{"compound": "the aqueous equilibrium [Ru(H2O)6]³⁺ + C2H7NO ⇌ [Ru(C2H7NO)(H2O)4]³⁺ + 2 H2O", "system": "ligand, in any protonation state: ethanolamine", "method": "ωB97M-V/SMD//B3LYP-D4 with no outer waters", "remark": "this method missed its lab check; the method's mean absolute error on like measurements is 8.1 log units", "log10 of the binding constant at 25 °C": 15.7, "standard Gibbs energy of reaction at 25 °C [kJ/mol]": -89.6}
{"compound": "reaction [Ni(HO₂)(H₂O)₅]⁺ + HO₂⁻ ⇌ [Ni(HO₂)₂(H₂O)₄] + H₂O in water", "system": "ligand, in any protonation state: peroxide", "method": "PBE0-D3(BJ)/SMD//B3LYP-D4 with no outer waters", "remark": "the same calculation in ωB97M-V/SMD missed its lab check; the method's mean absolute error on like measurements is 8.8 log units", "log10 of the binding constant at 25 °C": 7.8}
{"compound": "reaction [Ru(H₂O)₆]³⁺ + C₆H₈N₃O₂⁻ ⇌ [Ru(C₆H₈N₃O₂)(H₂O)₃]²⁺ + 3 H₂O in aqueous solution", "system": "ligand, in any protonation state: L-histidinate", "method": "r2SCAN-D4/SMD//B3LYP-D4 with no outer waters", "remark": "the same calculation in ωB97M-V/SMD missed its lab check; the method's mean absolute error on like measurements is 8.8 log units", "log10 of the binding constant at 25 °C": 45.2}
{"compound": "F⁻ binding to [ZrF(H₂O)₇]³⁺ in water to give [ZrF₂(H₂O)₆]²⁺ and H₂O", "method": "ωB97M-V/C-PCM//B3LYP-D4 with no outer waters", "remark": "the same calculation in ωB97M-V/SMD missed its lab check", "log10 of the binding constant at 25 °C": 34.3}